Calculated properties

compound  space group  case  theory  remark  result
gaseous Sn(OMe)  -  name: methoxotin  binary-encounter-Bethe (BEB) theory on Hartree-Fock orbitals with an ωB97M-V threshold  not checked against measurements  Maxwellian electron-impact ionization rate coefficient at T_e = 2 eV 1.1e-15 m³/s; Maxwellian electron-impact ionization rate coefficient at T_e = 3 eV 5e-15 m³/s; Maxwellian electron-impact ionization rate coefficient at T_e = 5 eV 2.1e-14 m³/s; Maxwellian electron-impact ionization rate coefficient at T_e = 10 eV 7.8e-14 m³/s
gas-phase dissociative ionization e⁻ + CH2tBu → Me2C=CH2 + CH3⁺ + 2 e⁻  -  parent molecule: neopentyl radical  CCSD(T)//ωB97X-D3(BJ)  not checked against measurements  minimum energy thermochemically required for the reaction at 0 K 10.64 eV
methylated amorphous SiO2 (a model of SiOCH), with 2.8 Si-CH3 and 1.4 OH per nm²  -  reaction O-[C4H12NSi]* + Ru(acac)3 → O-Ru(acac)2* + [C4H12NSi]acac (Ru(acac)3 = tris(acetylacetonato)ruthenium) at a full inhibitor layer of bis(dimethylamino)dimethylsilane (bound by SiMe2(NMe2)2 + H* → SiC4H12N* + C2H7N; 0.7 per nm²), 1.45 nm² cell  HSE06-D3(BJ)//r²SCAN+rVV10  not checked against measurements; a higher saddle may lie on the way; one patch of a glass that a learned potential made; the slab may have a lower form  transition-state energy referenced to the reactants at infinite separation 2.66 eV
Cu₂Al₃  P3̄m1, #164  Cu_Al-V_Al pair  RPBE  the same calculation in r2SCAN missed its lab check on diffusion in compounds; its lowest form is Cu vacancy plus 2 × Cu on Al's site  effective energy of formation of the defect at 300 °C, stoichiometric crystal 0.17 eV
ferroelectric orthorhombic (Pca2_1) Hf₀.₅Zr₀.₅O₂(111) sandwiched between short-circuited Rh(111) electrodes  -  8 cation planes thick, ordered alloy, fcc Rh strained to fit the film, abrupt single-domain model, polarization counted from cubic fluorite  RPBE on r²SCAN+rVV10 geometries  not checked against measurements  through-thickness electric field in the film (positive along P, negative against it) 0.5 MV/cm
the reaction Ir(CH2CHCH2)(CO)2* → Ir(CH2CHCH2)(CO)* + CO* on Ir(211)  -  -  RPBE//rev-vdW-DF2  -  barrier height from the adsorbed reactant to the transition state 0.03 eV
clean (0001) surface of ruthenium  -  NH3 adsorbed on a full inhibitor layer of butanethiol (bound by BuSH → C4H9S* + ½ H2; 5.7 per nm²), 1.57 nm² cell  rev-vdW-DF2//r²SCAN+rVV10  r2SCAN+rVV10 missed its lab check on layers' densities and losses; includes a rearrangement of the surface  molecular E_ads, negative for exothermic adsorption 0.02 eV
SiF₃* → SiF₂* + F* on Rh(111)  -  -  r²SCAN+rVV10//rev-vdW-DF2  not checked against measurements; the slab's lower magnetic state isn't used  energy of reaction with all species adsorbed separately 0.95 eV
clean (110) surface of molybdenum  -  full inhibitor layer of bis(dimethylamino)dimethylsilane (bound by SiMe2(NMe2)2 → SiC6H17N2* + ½ H2), 1.54 nm² cell, 2.0 molecules per nm²  RPBE//r²SCAN+rVV10  r2SCAN+rVV10 missed its lab check on layers' densities and losses; the full layer is bonded otherwise than a lone molecule  mean per-molecule reaction energy (ΔE) 1.23 eV; reaction energy of re-inserting the least stable molecule into the layer 1.95 eV
one Cu atom on free-standing graphene with a six-atom hole (one ring) whose 6 rim atoms each carry one H  -  -  r²SCAN+rVV10  not checked against measurements; the top is a crossing of two electronic states  through-sheet diffusion barrier from where the atom lands 0.95 eV
gaseous acac  -  name: the neutral radical of the acetylacetonato ligand  ωB97X-D3(BJ)  -  energy of zero-point vibrations 2.982 eV
pristine platinum (111) surface  -  one impact of a neutral 4 eV Xe atom, incident at 45° from the normal, on a line that passes 1.34 Å from Pt at the top and 1.03 Å from Pt at the top, slab at 0 K, depths below the host's highest atom, negative above it  r²SCAN molecular dynamics  one trajectory, not a mean  kinetic energy of the target slab 1.3 fs into the simulation 0.00 eV; kinetic energy of the target slab 27.2 fs into the simulation 0.00 eV; kinetic energy of the target slab 53.6 fs into the simulation 0.00 eV; kinetic energy of the target slab 80 fs into the simulation 0.00 eV; kinetic energy of the target slab 107 fs into the simulation 0.01 eV; kinetic energy of the target slab 136.1 fs into the simulation 0.11 eV
gas-phase reaction Zr(tBu)Cl3 → ZrCl3 + tBu  -  -  ωB97M-V//PBE0-D3(BJ)  not checked against measurements  BDE at 298 K 252.1 kJ mol⁻¹; ΔG (298 K, 1 bar) 197 kJ mol⁻¹; ΔG (500 K, 1 bar) 158 kJ mol⁻¹; ΔG (700 K, 1 bar) 120 kJ mol⁻¹
amorphous In-Ga-Zn oxide (In:Ga:Zn = 10:1:1)  -  In atom (neighbours O at 2.10, 2.13, 2.21, 2.23, 2.24 and 2.27 Å; nearest metal In at 3.19 Å), defect-free, quenched sample 4  DFT (r2SCAN)  not checked against measurements; a learned potential made the glass  ΔE_B(In 1s, initial state) with respect to the pristine-film In average -0.12 eV
O vacancy in amorphous Ga–Zn–O with a cation ratio Ga:Zn of 1:5  -  150-atom sample no. 4  HISS  a learned potential made the glass; not checked against measurements  energy separation E_C − E_T for the +2/0 transition between the lowest-energy sites of the two charge states 0.42 eV
excess hydrogen atom in a-TiSi  -  mean over cells, at the most stable site  DFT (r2SCAN)  a learned potential made the glass  distance from H to the nearest host atom 1.85 Å; coordination number of H 4
H/Si(100)-(2×1) (1 ML, one H per dimer atom)  -  C atom (in C3H9HfO3; bonded to 3 H and O; one of 3 alike) of the adsorbed product of the step Si-H* + Hf(OMe)4 → Si-Hf(OMe)3* + MeOH, coverage 0.85 per nm²  PBEsol ΔSCF on r²SCAN+rVV10 geometries  not checked against measurements; the product may have lower forms  C 1s core-level shift vs. C bonded to 3 H and O in gaseous hafnium tetramethoxide -0.41 eV
one Sr atom on a free-standing trigonal-prismatic (1H) WS₂ monolayer missing one S atom from its upper face  -  -  rev-vdW-DF2 on r²SCAN+rVV10 geometries  the same calculation in r2SCAN+rVV10 missed its lab check  E_bind at the most favourable binding site, free-atom reference, positive when bound 3.12 eV; transition-state energy relative to the isolated atom, for passage through the sheet 6.80 eV; most favorable site energy, adatom on the perfect sheet as reference -2.27 eV; energy difference between the penetration transition state and an adatom on the pristine sheet, positive if the transition state is higher 7.65 eV
an O vacancy with added 2 H near the interface of amorphous SiO2 on amorphous InGaZnO4 (model 2)  -  3.2 Å into the amorphous InGaZnO4 from interface 1  HISS  one site in one model; the glass itself may hold the carrier; the passivant doesn't stay bonded at the defect; the defect moves or rebonds away from this site; an unsure charge correction; its depth differs with its charge; the same calculation in HSE06 missed its lab check  ε(+4/+2) − E_VBM, a-InGaZnO₄ 3.20 eV
a-InGaZnO (In:Ga:Zn = 4:2:3)  -  O atom (of a hydroxyl; neighbours Zn at 2.12 Å (which has 4 O), In at 2.22 Å (6 O), In at 2.38 Å (4 O); H at 0.975 Å; 0.98 Å from the defect) at interstitial H (charge -1; as a hydroxyl; nearest metals Zn at 2.7 Å, Ga at 2.7 Å, Zn at 2.7 Å, In at 2.8 Å and In at 3.0 Å)  r²SCAN ΔSCF  a learned potential made the glass; metals trap two of the electrons, and in HSE06 such forms are almost never as stable as charge +1; includes a lasting rearrangement of the glass; without the cell's charged background, about 0.2 eV higher per unit of positive charge  O 1s core-level shift (CLS) from the mean O binding energy in the pristine film 0.76 eV
polar orthorhombic ZrO₂ (space group Pca2_1) with 12.5% of the cations replaced by Y and 6.25% by Mo  -  stress-free, one quasi-random Zr26Y4Mo2O64 cell  DFT-LDA  not checked against measurements; uncertain, as one strain is very soft  B_H 198 GPa; G_H 96 GPa
HfZrO4  Pc  Si on Hf's site, polar orthorhombic phase, Hf and Zr in alternate (001) planes, charge 0, atom: O with 1 Si at 1.62 Å, 1 Hf at 2.28 Å and 1 Zr at 2.30 Å, 1.6 Å from the defect  HSE06 ΔSCF on r²SCAN geometries  such values missed their lab check  oxygen 1s core-electron binding energy minus its value at the same site in the defect-free lattice 1.20 eV; O 1s XPS chemical shift vs. the mean of all oxygen sites in the defect-free crystal 0.96 eV
AlMe2Cl adsorbed on fluorinated bixbyite Y2O3(111), with 9.3 F per nm²  -  coverage 0.52 per nm², intact  ωB97M-V//r²SCAN+rVV10  not checked against measurements; one of several forms of this termination; counts from the monomer, though the vapour can be largely dimers  energy of adsorption, negative when adsorption is favorable -2.69 eV
gas-phase reaction CF → C + F  -  -  a collision-limit estimate on ωB97M(2)//PBE0-D3(BJ)  not checked against measurements  upper limit of log10 k∞ (k∞ in s⁻¹) at 200 °C -44.6; upper limit of log10 k∞ (k∞ in s⁻¹) at 300 °C -34.0; upper limit of log10 k∞ (k∞ in s⁻¹) at 400 °C -26.7